LaLuAl2O6 (P4/mmm) was studied in SevenNet-0 (machine-learned potential), where its shear modulus (Hill average) equals 108.8 GPa, its Young's modulus (Hill average) equals 275.8 GPa, its elastic constant C11 equals 333.2 GPa, its elastic constant C12 equals 135.8 GPa, its elastic constant C13 equals 124.3 GPa and its elastic constant C33 equals 347.5 GPa. W3ZrC2 (P63/mmc, No. 194) was studied in SevenNet-0 (machine-learned potential), where its shear modulus (Hill average) equals 42.25 GPa, its Young's modulus (Hill average) equals 118.7 GPa, its elastic constant C11 equals 234.6 GPa, its elastic constant C12 equals 164.8 GPa, its elastic constant C13 equals 205.2 GPa and its elastic constant C33 equals 325.1 GPa. RuBiO3 (R3m, No. 160) was studied in MACE-MPA-0 (machine-learned potential), where its shear modulus (Hill average) equals 42.71 GPa, its Young's modulus (Hill average) equals 114.3 GPa, its elastic constant C11 equals 179.8 GPa, its elastic constant C12 equals 97.81 GPa, its elastic constant C13 equals 85.42 GPa and its elastic constant C33 equals 163.1 GPa. Within SevenNet-l3i5 (machine-learned potential), Mo3ZrSi8 (C222, No. 21) is found to have a shear modulus (Hill average) of 70.24 GPa and a Young's modulus (Hill average) of 183.2 GPa.